Calculated properties

Within revPBE, the BaCd2SbBi (11-20) surface (No. 156) (film thickness 9.9 Å) is found to have a CBM depth below vacuum of 2.78 eV.